[r2SCAN with spin-orbit coupling] Zn4Sn5Bi6Te (space group F-43m): inversion energy by r2SCAN (negative if inverted) = -0.38 eV
[r2SCAN with spin-orbit coupling] NaLiS (space group P4/nmm): inversion energy by r2SCAN (negative if inverted) = 3.92 eV
[r2SCAN with spin-orbit coupling] Hg2Se (space group R-3m): inversion energy by r2SCAN (negative if inverted) = 0.03 eV
[r2SCAN with spin-orbit coupling] CsIn4Bi3 (space group R-3c): inversion energy by r2SCAN (negative if inverted) = -1.15 eV
[r2SCAN with spin-orbit coupling] HgSb2 (space group I4122): inversion energy by r2SCAN (negative if inverted) = -0.60 eV